First-principles data

Li<sub>2</sub>SrMg<sub>5</sub>P<sub>2</sub> (P4/nmm, #129) was studied in DFT (r2SCAN), where its net spin moment equals 0.00 μB per atom.